Calculated properties

With the RPA on formation and cohesion (on r2SCAN's orbitals), we obtain for HfAu<sub>3</sub> in Pmmn an E<sub>coh</sub> (RPA) of 4.51 eV/atom and a RPA formation energy of -0.46 eV/atom. With the RPA on formation and cohesion (on r2SCAN's orbitals), we obtain for SrAu<sub>2</sub>SnS<sub>4</sub> in I222 an E<sub>coh</sub> (RPA) of 3.58 eV/atom. Calculations on Ir<sub>6</sub>Sn<sub>5</sub>B<sub>2</sub> in P-62m with the RPA on formation and cohesion (on r2SCAN's orbitals) yield an E<sub>coh</sub> (RPA) of 5.81 eV/atom. Calculations on Sc<sub>4</sub>FeAl<sub>3</sub> in P4/mmm with the RPA on formation and cohesion (on r2SCAN's orbitals) yield an E<sub>coh</sub> (RPA) of 4.06 eV/atom and a RPA formation energy of -0.36 eV/atom. Calculations on AlTe in Fm-3m with the RPA on formation and cohesion (on r2SCAN's orbitals) yield an E<sub>coh</sub> (RPA) of 3.03 eV/atom and a RPA formation energy of -0.313 eV/atom. Calculations on Ca<sub>5</sub>Si<sub>2</sub>N<sub>6</sub> in C2/c with the RPA on formation and cohesion (on r2SCAN's orbitals) yield an E<sub>coh</sub> (RPA) of 4.72 eV/atom and a RPA formation energy of -1.23 eV/atom. With the RPA on formation and cohesion (on r2SCAN's orbitals), we obtain for Ga(SH)S in Pna2<sub>1</sub> an E<sub>coh</sub> (RPA) of 3.20 eV/atom and a RPA formation energy of -0.57 eV/atom. Calculations on Pd<sub>6</sub>CuTe in C2/m with the RPA on formation and cohesion (on r2SCAN's orbitals) yield an E<sub>coh</sub> (RPA) of 3.55 eV/atom and a RPA formation energy of -0.19 eV/atom.